Simulation summary

We ran N12-SX on trigonal HgSiTe (P3m1) and found that its density of electronic states g(E) within roughly 0.4 eV on either side of the Fermi level is 0.273 states/eV per atom. When trigonal SnTlCsF₆ (P312) is calculated with PET-MAD-S 1.6 (machine-learned potential), the C44 is 8.22 GPa, the VRH Poisson's ratio is 0.351, the polycrystalline longitudinal sound velocity is 2.308 km/s, the transverse sound velocity vt of the polycrystalline aggregate is 1.107 km/s and the Debye characteristic temperature from elastic data is 129.6 K.